Calculations on AgMgSc2 (Fm-3m) (same cell size and shape as MgY2Ag) with r2SCAN yield a ⟨dNN⟩ of 3.219 angstrom and an average of the 8 shortest interatomic distances from the Sc site of 3.219 angstrom.
With HSE06, we obtain for As2Ga6InP5 (R3m) (-2.25% strain along [11-20], no Poisson relaxation) a ⟨dNN⟩ of 2.383 angstrom, a minimum distance from As to its nearest neighbors of 2.408 angstrom and a longest As–X distance (X = first-shell neighbor) of 2.522 angstrom.
Calculations on Al2NiS4 (C2/m) (same cell size and shape as NiGa2S4) with rVV10 yield a ⟨dNN⟩ of 2.273 angstrom and an average of the 4 shortest interatomic distances from the Al site of 2.305 angstrom.
Calculations on tetradymite-type Bi2Se2Te (applied [1-100]–[11-20] shear of +1.2%) with r²SCAN+D3(BJ) yield a ⟨dNN⟩ of 2.935 angstrom, a minimum distance from Bi to its nearest neighbors of 2.862 angstrom and a longest Bi–X distance (X = first-shell neighbor) of 3.235 angstrom.
Calculations on ordered Mg0.6Cd0.4O (Immm) (same cell size and shape as Mg3Zn2O5) with r2SCAN yield a ⟨dNN⟩ of 2.037 angstrom and an average of the 6 shortest interatomic distances from the Cd site of 2.226 angstrom.
With r2SCAN, we obtain for AgPt3 (Pmmm) (same cell size and shape as RhPt3) a ⟨dNN⟩ of 2.732 angstrom and an average of the 12 shortest interatomic distances from the Ag site of 2.775 angstrom.
With r2SCAN, we obtain for AlZr (P4/nmm) (same cell size and shape as MgZr) a ⟨dNN⟩ of 2.975 angstrom.
With r2SCAN, we obtain for In2NiPdTi2Zn2 (P-4m2) (same cell size and shape as Zr2PdNiZn2In2) a ⟨dNN⟩ of 2.791 angstrom and an average of the 14 shortest interatomic distances from the Ti site of 2.998 angstrom.
Calculations on MoO4Pt (I41md) (same cell size and shape as MnPtO4) with r2SCAN yield a ⟨dNN⟩ of 1.915 angstrom and an average of the 6 shortest interatomic distances from the Mo site of 1.924 angstrom.
With r2SCAN, we obtain for CdSSnTe (Pmm2) (same cell size and shape as CdHgSTe) a ⟨dNN⟩ of 2.590 angstrom and an average of the 4 shortest interatomic distances from the Sn site of 2.811 angstrom.
Calculations on CHfSeZr (P-6m2) (same cell size and shape as HfZrCS) with r2SCAN yield a ⟨dNN⟩ of 2.385 angstrom and an average of the 6 shortest interatomic distances from the Se site of 2.706 angstrom.
With r²SCAN+rVV10, we obtain for MoSe8Sn2W (P3m1) (same cell size and shape as Sn2WMoS8) a ⟨dNN⟩ of 2.591 angstrom and an average of the 3 shortest interatomic distances from the Se site of 2.592 angstrom.
Calculations on Sr2SbCl (R-3m) (on the lattice of Sr2AsCl) with HSE06 yield a ⟨dNN⟩ of 3.148 angstrom and an average of the 6 shortest interatomic distances from the Sb site of 3.134 angstrom.
With r2SCAN, we obtain for AsInN2Ti4 (P-6m2) (same cell size and shape as Ti4AuInN2) a ⟨dNN⟩ of 2.290 angstrom and an average of the 12 shortest interatomic distances from the As site of 2.847 angstrom.
With r2SCAN, we obtain for Nb3Zn (Pm-3m) (same cell size and shape as Zr3Zn) a ⟨dNN⟩ of 3.071 angstrom and an average of the 12 shortest interatomic distances from the Nb site of 3.071 angstrom.
With r²SCAN+D3(BJ), we obtain for gray As (R-3m) (-3% strain along [11-20], no Poisson relaxation) a ⟨dNN⟩ of 2.483 angstrom, a minimum distance from As to its nearest neighbors of 2.483 angstrom and a longest As–X distance (X = first-shell neighbor) of 2.514 angstrom.
With r2SCAN, we obtain for Ba2Ge3Rh2Si3 (C2) (-2.25% strain along [001], no Poisson relaxation) a ⟨dNN⟩ of 2.608 angstrom, a minimum distance from Si to its nearest neighbors of 2.379 angstrom and a longest Si–X distance (X = first-shell neighbor) of 2.684 angstrom.
With r2SCAN, we obtain for Ga2Se2Te (Immm) (same cell size and shape as Sc2Se2Te) a ⟨dNN⟩ of 2.654 angstrom and an average of the 6 shortest interatomic distances from the Ga site of 2.741 angstrom.
With r2SCAN, we obtain for TiZnZr (P4/nmm) (same cell size and shape as ZrTiCu) a ⟨dNN⟩ of 2.744 angstrom and an average of the 13 shortest interatomic distances from the Zn site of 2.907 angstrom.
Calculations on HfZrPtSe6 (P3m1) (+3.38% shear strain between [11-20] and [1-100]) with r²SCAN+D3(BJ) yield a ⟨dNN⟩ of 2.608 angstrom, a minimum distance from Zr to its nearest neighbors of 2.667 angstrom and a longest Zr–X distance (X = first-shell neighbor) of 2.697 angstrom.
Calculations on AlAs2Ga4P3 (R3m) (same cell size and shape as In4AlP3As2) with r2SCAN yield a ⟨dNN⟩ of 2.532 angstrom and an average of the 4 shortest interatomic distances from the Ga site of 2.562 angstrom.
Calculations on As4Hg2PbSn (I-42m) (same cell size and shape as Hg2SnGeAs4) with r2SCAN yield a ⟨dNN⟩ of 2.585 angstrom and an average of the 4 shortest interatomic distances from the Pb site of 2.675 angstrom.
Calculations on Br6In2RbY (R3) (same cell size and shape as RbYIn2Cl6) with PBEsol yield a ⟨dNN⟩ of 2.865 angstrom and an avg. 1NN shell distance (Br site) of 2.756 angstrom.
With r2SCAN, we obtain for NbSbZr (I4/mmm) (biaxially strained by +2% in the (100) plane, cell otherwise fixed) a ⟨dNN⟩ of 2.954 angstrom, a minimum distance from Sb to its nearest neighbors of 2.947 angstrom and a longest Sb–X distance (X = first-shell neighbor) of 3.010 angstrom.
Calculations on As2GeMgO8 (C2/m) (same cell size and shape as MgGeP2O8) with r2SCAN yield a ⟨dNN⟩ of 1.706 angstrom and an average of the 4 shortest interatomic distances from the As site of 1.678 angstrom.
Calculations on CaNaSb (F-43m) (same cell size and shape as NaCaAs) with r2SCAN yield a ⟨dNN⟩ of 2.997 angstrom and an average of the 8 shortest interatomic distances from the Sb site of 2.997 angstrom.
Calculations on ordered Zr2.5Ti0.5Sn (I4/mmm) (applied [001]–[110] shear of +3%) with r2SCAN yield a ⟨dNN⟩ of 3.085 angstrom, a minimum distance from Zr to its nearest neighbors of 3.085 angstrom and a longest Zr–X distance (X = first-shell neighbor) of 3.179 angstrom.
Calculations on C3Ta2V4 (P3m1) (same cell size and shape as Ta2Nb4C3) with r2SCAN yield a ⟨dNN⟩ of 2.139 angstrom and an average of the 3 shortest interatomic distances from the V site of 2.113 angstrom.
With r2SCAN, we obtain for NiSiZn (Imma) (same cell size and shape as NiZnGa) a ⟨dNN⟩ of 2.439 angstrom and an average of the 10 shortest interatomic distances from the Si site of 2.663 angstrom.
With r2SCAN, we obtain for TaNiP (P-6m2) (on the lattice of HfNiP) a ⟨dNN⟩ of 2.365 angstrom and an average of the 12 shortest interatomic distances from the Ta site of 2.798 angstrom.
With HSE06, we obtain for Cs2Pd3Se4 (Fmmm) (same cell size and shape as Cs2Ni3Se4) a ⟨dNN⟩ of 2.697 angstrom and an average of the 4 shortest interatomic distances from the Pd site of 2.442 angstrom.
Calculations on Sb2Ta3 (R-3m) (same cell size and shape as Sc3Sb2) with r2SCAN yield a ⟨dNN⟩ of 2.894 angstrom and an average of the 11 shortest interatomic distances from the Ta site of 3.135 angstrom.